DFT results

| compound | space group | case | theory | remark | formation enthalpy [eV] |
|---|---|---|---|---|---|
| hexagonal Sr3Ca3As4P2 | P-62m | V_P^×, 36-atom supercell, elemental reference states | r2SCAN | - | 2.18 |
| monoclinic ordered Sn0.5Ge0.5 | Cm | V_Sn^× (next to 3 Ge and 1 Sn), 36-atom cell, Ge-rich growth conditions | BEEF-vdW | doubtful: it includes the strain energy of another functional's geometry | 0.99 |
| trigonal HfZr3S7Se | P3m1 | Se_S^× (site 3 of 7), 36-atom supercell, elemental reference states | HSE06+D3(BJ) | doubtful: it includes the strain energy of another functional's geometry | 0.43 |
| NiSbO2 | C2221 | neutral Sb vacancy, 32-atom cell, from the pure elements | PBEsol | - | 1.11 |
| triclinic ordered Si0.5Ge0.3125Sn0.1875 | P1 | V_Ge^× (site 2 of 5), 32-atom supercell, elemental reference states | LDA | doubtful: it includes the strain energy of another functional's geometry | 2.95 |
| YRuGa5 | P4/mmm | neutral He interstitial, 28-atom cell, from the pure elements | HSE06 | doubtful: it includes the strain energy of another functional's geometry | 1.14 |
| CdGa2O4 | P-42m | neutral H interstitial, 28-atom cell, from the pure elements | MACE-MPA-0 (machine-learned potential) | - | -0.35 |
| tetragonal intermetallic Ti4Mo3Al9 | P4/mmm | V_Ti^× (site 2 of 3), 32-atom supercell, elemental reference states | PBEsol | - | 1.98 |
| trigonal NbWS2Se2 | P3m1 | W_i^×, 48-atom supercell, elemental reference states | PET-OMAD-S (machine-learned potential) | doubtful: it includes the strain energy of another functional's geometry | 4.94 |
| triclinic Rb4CuSi2O7 | P-1 | V_O^× (site 4 of 4), 28-atom supercell, elemental reference states | PBEsol | doubtful | 4.57 |
| rhombohedral intermetallic PtPd3Cu3 | R-3 | V_Pd^×, 28-atom supercell, elemental reference states | PBEsol | - | 1.46 |
| Zr3InCN | P-3m1 | neutral Zr vacancy (next to 3 C), 36-atom cell, from the pure elements | BEEF-vdW | doubtful: it includes the strain energy of another functional's geometry | 5.00 |
| orthorhombic ordered AgTe0.5S0.5 | Cmc21 | V_Ag^× (next to 2 S), 32-atom supercell, elemental reference states | PBEsol | - | 0.05 |
| L21 MnCu2Al | - | Al_Cu^×, 32-atom supercell, elemental reference states | PET-OMat-S (machine-learned potential) | - | 0.22 |
| triclinic intermetallic Au6Cu3Ga2 | P-1 | V_Au^× (next to 6 Au, 4 Cu and 2 Ga), 33-atom supercell, elemental reference states | PET-OMAD-S (machine-learned potential) | - | 0.55 |
| cubic Pt7Ge (platinum germanide) | Fm-3m | V_Pt^× (next to 2 Ge and 10 Pt), 32-atom cell, Ge-rich growth conditions | PBEsol | - | 0.52 |
| orthorhombic ZnP2O4H4 | Pmma | V_H^× (site 1 of 2), 44-atom supercell, elemental reference states | optB88-vdW | doubtful: it includes the strain energy of another functional's geometry | 1.62 |
| triclinic HgGaAlS3Se | P1 | V_Ga^×, 35-atom supercell, elemental reference states | r²SCAN+rVV10 | - | 4.93 |
| tetragonal intermetallic TiAu2Sn | P4/mmm | Ti_Au^×, 32-atom supercell, elemental reference states | r²SCAN+D3(BJ)+SOC | - | -0.55 |
| tetragonal intermetallic Rb2CaMgBi2 | P-4m2 | Rb_Ca^×, 24-atom supercell, elemental reference states | PBEsol | - | 2.51 |
| In3Ga5P8 | Pmm2 | neutral In vacancy (site 2 of 2), 32-atom cell, from the pure elements | PBEsol | - | 3.66 |
| triclinic NiV2F12 (nickel vanadium fluoride) | P-1 | Ni_V^×, 45-atom supercell, elemental reference states | rVV10 | - | 8.87 |
| Y5RuIn4 | P4/mmm | neutral Y vacancy (site 2 of 3), 40-atom cell, from the pure elements | MACE-MPA-0 (machine-learned potential) | - | 1.66 |
| In5Ga3Se8 | Pm | neutral Ga vacancy (site 1 of 3), 32-atom cell, from the pure elements | rVV10 | - | 2.21 |
| tetragonal La2Nb2O5S2 | I4/mmm | B_i^×, 33-atom supercell, elemental reference states | optB88-vdW | doubtful: it includes the strain energy of another functional's geometry | 1.19 |
| tetragonal ordered Mg0.5Zn0.5O | P-421m | V_O^× (next to 3 Mg and 1 Zn), 32-atom supercell, elemental reference states | PBEsol | - | 5.32 |
| monoclinic AgCuSnTe3 (silver copper tin telluride) | P21/m | Te_Sn^×, 24-atom supercell, elemental reference states | r²SCAN+rVV10 | doubtful: it includes the strain energy of another functional's geometry | 0.55 |
| tetragonal In4PAsSb2 | I-42m | V_As^×, 32-atom supercell, elemental reference states | vdW-DF3-opt1 | doubtful: it includes the strain energy of another functional's geometry | 2.13 |
| monoclinic ordered NbAs0.5P0.5 | C2 | V_As^× (site 2 of 2), 36-atom supercell, elemental reference states | PET-MAD-S 1.6+D3(BJ) (machine-learned potential) | - | 3.88 |
| rhombohedral Hf2Zr2N3 (hafnium zirconium nitride) | R3m | V_Hf^× (3-fold site), 28-atom supercell, elemental reference states | r2SCAN | - | 3.34 |
| rhombohedral Y3In3ZrTe8 (yttrium indium zirconium telluride) | R-3m | Te_Y^×, 30-atom supercell, elemental reference states | HSE06 | doubtful: it includes the strain energy of another functional's geometry | 5.12 |
| La2RhBi4 | P-4m2 | neutral La interstitial, 28-atom cell, from the pure elements | r2SCAN | - | -0.43 |